1. bixbyite indium sesquioxide, N substituting for O neighboring N substituting for O, charge +3, spin 1/2, about C1 symmetry, nucleus: In with 4 O at 2.06 to 2.12 Å and 2 N at 2.34 to 2.40 Å, 2.4 Å from the atom with the most spin: DFT-HSE06 (remark: the isotropic part lacks core polarization) isotropic part of the ¹¹⁵In hyperfine interaction -34.9 MHz, axial hyperfine parameter b for indium-115 (with A∥ = a + 2b) 5.79 MHz
2. indium gallium zinc oxide (InGaZnO4) (P2/m), Se substituting for O, Ga and Zn ordered in rows, charge +1, spin 1/2, on the O site with 2 Ga and 2 Zn at a mean 2.03 Å, about Cs symmetry, nucleus: In with 6 O at 2.13 to 2.25 Å, 4.65 Å from the atom with the most spin, mean of 2 alike: r2SCAN on HSE06 geometries (remark: this charge is never the stable one; the isotropic part lacks core polarization) isotropic part of the ¹¹⁵In hyperfine interaction -20.5 MHz, axial hyperfine parameter b for indium-115 (with A∥ = a + 2b) 0.80 MHz